Crystal, Symmetry, System, Method, Remark, Result
"hydroxylated monoclinic HfO2(-111), with 2.3 terminal OH and 2.3 bridging OH per nm²", -, "band of the wag of H bonded to Hf and Si (mixed with the bend of OH bonded to two Hf; the lower in wavenumber of 2 such; one mode per cell) at the reacting site after the step O-H* + SiH3(NSi2H6) → O-SiH3* + disilazane, 1.3 nm² cell", DFT (PBEsol), not checked against measurements; the product may have lower forms, IIR per cell (E ⊥ surface) 0.6 km/mol
β-Ga₂O₃, -, "Mg_Ga-Al_Ga, minimum-energy configuration at every charge state", DD-r2SCAN, not checked against measurements, charge-state transition level (0/1+) referenced to the VBM 1.28 eV; pressure derivative of the (+1/0) level position above the valence-band maximum -8 meV/GPa; pressure derivative of the (+1/0) level depth below the conduction-band minimum 53 meV/GPa
subsurface interstitial O under the Al/Co-terminated CoAl(110) surface, -, "the most weakly bound atom of an adsorbed layer of 4.4 O atoms/nm² (3 per cell), with the others left on the surface, most stable site 2.15 to 4.3 Å deep", rev-vdW-DF2, "this method missed its lab check on pure metals; magnetic, but relaxed without spin", relative energy (on-surface oxygen taken as zero) 2.97 eV
the first intermediate in the aqueous cleavage of the Si-O bond of Si(CF3)(OH)2-OSiH3 (a cluster model of a low-k film or a silane's monolayer) by HF, -, "3 further explicit waters, etchant at 1 mol/L, associative path; at this point: adduct", B3LYP-D4/C-PCM, -, Si(central)–O(leaving) bond length 1.658 Å; Si–F distance to the incoming group 1.741 Å; ∠(new ligand–central atom–leaving group) 91 °
amorphous HfO₂ film on amorphous InGa₃Zn₂O₈, -, O atom (bonded to 2 Ga at 1.84 to 1.93 Å and 1 Hf at 2.14 Å; 3.2 Å from the defect's centre; 0.6 Å into the amorphous InGa3Zn2O8 from the interface) at a Ga vacancy with added H (charge -2; 3.0 Å into the amorphous InGa3Zn2O8 from the interface) in a stack, HSE06 ΔSCF, atoms' shifts narrowly missed their lab check; one small model of the interface; includes a wider rearrangement of the stack; an unsure alignment, O 1s chemical shift from the average binding energy in the bulk-like region of the amorphous InGa₃Zn₂O₈ in the absence of the defect -0.40 eV
bare Ir(111), -, "surface Ir atom (bonded to 9 Ir, and to C of the adsorbate; 0.2 Å above the adsorbate-free surface's top heavy atom) beside reacted Co(CO)3(NO) (split into C2CoNO3 (on Ir) and CO (on Ir)), coverage 0.98 per nm²", r2SCAN+rVV10, other products may be lower, smallest bond length d(Ir–Ir) 2.70 Å; largest bond length d(Ir–Ir) 2.84 Å; iridium–carbon bond distance to the adsorbate 1.84 Å
NiAl, Pm-3m, "randomly placed P atoms on Al sites, 6.1 per 100 lattice sites, or 12% of the Al sites, atoms at rest, averaged over directions", r2SCAN + Kubo-Greenwood on PBEsol geometries, -, ρ_res 22.7 micro-ohm cm; concentration-normalised residual resistivity of the defects 3.7 μΩ cm per % of sites
Ca interstitial in a-Zn₂SiO₄, -, "charge q = +2, average of all cells", r2SCAN meta-GGA, a learned potential made the glass, Bader net charge qB of Ca at the initial site of the migration path 1.66 e; N↑ − N↓ in the initial state of migration 0.0 μ_B; distance between Ca and the closest neighboring atom in the initial configuration for migration 2.29 Å; strain energy of the glass in the initial state of migration 2.36 eV
C-type Sc₂O₃, -, "point defect Ta_Sc, 24d site, 6-fold O coordination, mean distance 2.12 Å", r2SCAN with HSE06 band edges, "spin-orbit coupling matters here, and is left out; less sure for a partly filled d or f shell; a charge may not be stable; the host's gap may be too narrow", charge-state transition level (3-/2-) referenced to the VBM 5.67 eV; charge-state transition level (3-/2-) under the CBM 0.02 eV
gas-phase formation of HfH₃I and HI from HfH₂I₂ and H₂ by protonolysis, -, -, ωB97X-D3(BJ), -, length of the reacting Hf–I bond in the first reactant 2.65 Å; MBO(Hf–I) for the reacting bond in the first reactant 1.20; net charge on the Hf atom in reactant 1 by Hirshfeld partitioning 0.55 e; hydrogen-hydrogen internuclear separation in the reacting bond of the second reactant 0.76 Å; MBO of the reacting H–H bond in reactant 2 1.00
tetragonal (P4mm) BaTiO₃(001) sandwiched between short-circuited Pt(001) electrodes, -, "17 cation planes thick, ending in TiO2, fcc Pt strained to fit the film, abrupt single-domain model, with Hf in place of all the outermost cations at its top interface, polarized toward the top interface, reached by spontaneous reversal from the opposite polarity", PBEsol on r2SCAN+rVV10 geometries, the same calculation in HSE06 missed its lab check; a band edge may be pinned at the Fermi level, electron Schottky barrier height with polarization pointing away from the interface 0.27 eV; electron SBH at the interface on the head side of the polarization vector 0.37 eV; hole Schottky barrier height with polarization pointing away from the interface 1.56 eV; p-type SBH (polarization into the interface) 1.45 eV
gaseous Hf(NMe2)3(OSiH3), -, name: tris(dimethylamido)(siloxo)hafnium, ωB97M-V without VV10//ωB97X-D3(BJ), not checked against measurements, average static electronic dipole polarizability 26.3 Å3
4H-SiC, P6₃mc, "Si_C-Cl_C, 4H polytype, charge +2, spin 1/2, on the hexagonal site of C and the quasi-cubic site of C, about Cs symmetry, nucleus: C with 4 Si at 1.84 to 1.88 Å, 1.84 Å from the atom with the most spin, mean of 2 alike", r2SCAN on HSE06 geometries, in a test radical the isotropic part was over 25% off the all-electron value, ¹³C Fermi contact term a 26.8 MHz; anisotropic ¹³C HFC A_aniso (A∥ = A_iso + 2A_aniso) 1.99 MHz
TiB₂, P6/mmm, "nitrogen trapped by the boron vacancy, N with 3 neighboring B, incl. vacancy formation, μ_N from NH₃ with H₂ released, μ_B from pure B", RPBE on rescaled r2SCAN geometries, not checked against measurements, E_sol (no ZPE) 4.08 eV; solution energy including r2SCAN zero-point energy 3.66 eV
otherwise H-saturated Si(110) surface, -, "band of the symmetric C-H stretch of CH3 bonded to Si (mixed with the symmetric C-H stretch of CH3 bonded to Ga; one mode per cell) at the reacting site after the step Ga(CH3)3(g) → Ga(CH3)2* + CH3* (at two bonded surface atoms (bare Si and bare Si)), 1.3 nm² surface cell", rev-vdW-DF2, not checked against measurements; the product may have lower forms, IIR per cell (E ⊥ surface) 3.4 km/mol
amorphous In-Ga-Zn oxide (In:Ga:Zn = 10:1:1), -, "In atom (bonded to 5 O and 1 H; to 6 O without the defect; 2.32 Å from the defect) at an O vacancy holding one H (charge +1; as H on metal; the missing O was bonded to 2 In and 1 Ga; nearest metals Ga at 2.0 Å, In at 2.3 Å, In at 2.7 Å, Zn at 3.7 Å and Ga at 3.8 Å)", r2SCAN meta-GGA, "not checked against measurements; a learned potential made the glass; without the cell's charged background, about 0.2 eV higher per unit of positive charge; with the core hole its sign may differ", In 1s XPS binding energy shift (initial-state approximation) referenced to the mean of all In sites in the defect-free film 0.73 eV; initial-state In 1s core-level binding energy shift relative to the same atom in the defect-free structure 0.55 eV
amorphous In-Ga-O with In:Ga = 1:1, -, "In atom (bonded to 5 O; 2.80 Å from the defect) at an O vacancy (charge +2; the missing O was bonded to 3 In and 1 Ga; nearest metals In at 2.3 Å, Ga at 2.4 Å, In at 2.6 Å, In at 2.8 Å and In at 3.8 Å)", LAK on r2SCAN geometries, "such values missed their lab check, which had only other elements; a learned potential made the glass; the sign means little, as η is near 1", ¹¹⁵In quadrupolar coupling constant C_Q 436 MHz
clean (101̄0)-oriented GaN surface, -, "C atom (bonded to H and 2 O, and to N of the surface) of intact adsorbed HCOOH, at a coverage of 1.01/nm²", PBEsol ΔSCF on r2SCAN+rVV10 geometries, "not checked against measurements; at best metastable, as a reacted form is lower", C 1s BE relative to that of C coordinated to H and 2 O in HCOOH vapor -3.00 eV
Mo₃Si, Pm3̄n, "Co impurity, chemical-potential range limited by precipitation of the pure elements or by vacancies forming spontaneously, without other compounds as competing phases", r2SCAN meta-GGA, not checked against measurements, "Q_int (equilibrium, Mo-rich, from the most stable site) 5.17 eV; Q_int (equilibrium, Si-rich, from the most stable site) 4.67 eV"
GeSe₂ with an amorphous structure, -, "reaction Ge-Se + HF → Ge-F + H-Se of one molecule with one Ge-Se bond, for one 2.56 Å Ge–Se bond chosen for its low-energy transition state, attacked Ge coordinated by 2 Se, leaving Se by 2 Ge, Ge–Se–Ge angle 111°", transition-state theory on r2SCAN+rVV10, not checked against measurements; a learned potential made the glass; other bonds change too; no tunnelling or back reaction, "decadic logarithm of the kinetic prefactor in s⁻¹ with the zero-point vibrational term at 25 °C 12.6; lg k at 400 °C (rate constant k in s⁻¹, reactant molecule already beside the bond) 8.8; log₁₀ k_eff (effective rate per bond in s⁻¹, equilibrium with 1 bar gas, 400 °C) 2.8; decadic logarithm of the kinetic prefactor in s⁻¹ with the zero-point vibrational term at 400 °C 12.5; lg k at 900 °C (rate constant k in s⁻¹, reactant molecule already beside the bond) 10.3; log₁₀ k_eff (effective rate per bond in s⁻¹, equilibrium with 1 bar gas, 900 °C) 4.1"
"In-Ga-Zn oxide (amorphous, 5:1:6 metal atomic ratio)", -, "O atom (neighbours Zn at 1.94 Å (which has 3 O), Zn at 1.97 Å (4 O), Zn at 1.99 Å (3 O), Zn at 2.03 Å (4 O); 2.61 Å from the defect) at an O vacancy (charge 0; the missing O was bonded to 2 In and 2 Zn; nearest metals In at 1.7 Å, Zn at 1.7 Å, In at 2.4 Å, Zn at 2.7 Å and Zn at 3.1 Å)", LAK ΔSCF on r2SCAN geometries, not checked against measurements; a learned potential made the glass, core-electron binding energy shift ΔCEBE of O 1s from the O mean in the defect-free film 0.34 eV
"acid-promoted hydrolysis of the Zr–N linkage in ZrF₃-NHZr(OH)₃, a molecular model of surface-oxidised zirconium nitride, by H₃O⁺ in the aqueous phase", -, "3 more waters included explicitly, 1 mol dm⁻³ etchant, proceeds by hydrolysis", LC-ωPBE-D3(BJ)/SMD//B3LYP-D4, "this method missed its lab check; the change with temperature is unreliable; the metal has fewer neighbors than in many solids, so may react far more easily than its film; the metal may hold too few waters; ωB97M-V's barriers on metals are below measured ones; forms with a further bridge, which can be much lower, were left out", lg(k/s⁻¹) per bond from Eyring theory at 80 °C and c(etchant) = 1 mol/L 2.8; lg(k/s⁻¹) per bond from Eyring theory at 160 °C and c(etchant) = 1 mol/L 4.8
gas-phase dissociative electron attachment e⁻ + BH(tBu)2 → B(tBu)2⁻ + H, -, -, B2GP-PLYP-D3(BJ)//ωB97X-D3(BJ), not checked against measurements; a ground state's spin is unsure, thermodynamic energy threshold E_thr at 0 K 4.34 eV
ZB GaAs, -, "point defect Cd_Ga, net charge -1 e", r2SCAN + T-matrix, not checked against measurements; the defect's scattering is probably a little low; a charged defect's resonance can depend on the cell's size, "lowest-lying phonon scattering resonance frequency, phase-shift derived, sharp or broad 1.7 THz"
reaction Rh(CH2CHCH2)(CO)2* → Rh(CO)2* + CH2CHCH2* on Si-terminated MnP-type RhSi(011) (axes b < a < c) precovered with 12.6 H per nm², -, supercell area of 1.58 nm², RPBE//rev-vdW-DF2, "the layer rearranges into a higher form than its reference, and a lower one may exist; the surface itself rearranges; only an estimate, as no saddle converged; the reactant is unbound in this method, so this means little", activation energy (Ea) relative to the adsorbed reactant state 0.29 eV
α-Al2O3, R-3c, "Tc on Al's site, charge +3, spin 1/2, about C1 symmetry, nucleus: Al with 6 O at 1.79 to 2.11 Å, 2.91 Å from the atom with the most spin", HSE06 hybrid DFT, -, e²qQ/h of ²⁷Al -4.13 MHz; quadrupolar asymmetry parameter ηQ 0.31; atomic spin population (Voronoi partitioning) 0.005 electrons; Ns↑ − Ns↓ in the atom's PAW sphere 0.002 electrons; Np↑ − Np↓ in the atom's PAW sphere 0.002 electrons
α-cristobalite SiO2(101) with 4.9 single silanols per nm², -, "Ni atom (in CHNiO2; bonded to 2 O and C, and to 2 O of the surface) of the adsorbed product of the step O-Ni(C5H5)* + HCOOH → O-Ni(O2CH)* + CpH (earlier: NiCp2 binds at O-H and loses Cp as CpH), coverage 0.61 per nm²", r2SCAN ΔSCF on r2SCAN+rVV10 geometries, not checked against measurements; the product may have lower forms; about the mean of a spin-split line; functionals disagree widely; less sure for a transition metal in a compound, initial-state component of the Ni 2p3/2 binding energy shift with respect to Ni coordinated by 4 C atoms in gaseous Ni(CO)₄ -0.23 eV
TiN, Fm3̄m, "(111) crystal face, with Ti as the outermost atomic layer,, non-reconstructed", LDA on rescaled PBEsol geometries, not checked against measurements, specific surface energy (chemical potentials midway between the pure elements' limits) 4.24 J/m2
amorphous SiOCN network in which 11% of the atoms are hydrogen (simulation cell Si₄₀O₄₀N₁₈C₁₀H₁₄), -, "reaction Si-N + CH3OH → Si-OCH3 + H-N of one molecule with one Si-N bond, one site chosen for a low TS energy: bond length 1.72 Å, Si under attack bound to 1 O and 3 N, departing N bound to 1 H and 2 Si at 116° and 116° from the bond", transition-state theory on r2SCAN+rVV10, not checked against measurements; the glass is a bond-switching model; may be several orders of magnitude too high; the attacked bond doesn't fully break; no tunnelling or back reaction, "lg k at 25 °C (rate constant k in s⁻¹, reactant molecule already beside the bond) -3.4; log₁₀ k_eff (effective rate per bond in s⁻¹, equilibrium with 1 bar gas, 25 °C) -3.4"
"Sc-site Ti at the commensurate Al₃Sc(111)/TiN(111) heterointerface, N-terminated on the TiN side", -, "most compressed Sc site substituted (one solute per 0.87 nm²), 1:4 commensurate cells, misorientation 0°, TiN strains -3.4% and -3.4%", r2SCAN meta-GGA, "not checked against measurements; an idealized interface, with no sites tried inside the TiN", "solute segregation energy, referenced to a substitutional site in bulk Al₃Sc (negative values favour segregation) -0.02 eV"
an extra Mn atom in organosilicate glass (SiCOH) with one methyl group to each Si, -, "charge +2, Fermi level at mid-gap, mean over cells' lowest sites", r2SCAN+rVV10 on r2SCAN geometries, not checked against measurements; the glass is a bond-switching model, solution energy relative to bulk Mn 2.78 eV; E_sol vs. isolated Mn atom -0.68 eV
MoN, Pnma, "point defect Ir_N, chemical-potential range limited by precipitation of the pure elements or by vacancies forming spontaneously, without other compounds as competing phases", optB86b-vdW on r2SCAN geometries, "not checked against measurements; the perfect host can distort, which makes this less sure", "Ir impurity formation energy in the Mo-rich limit, referenced to bulk Ir 5.39 eV; Ir impurity formation energy in the N-rich limit, referenced to bulk Ir 6.47 eV"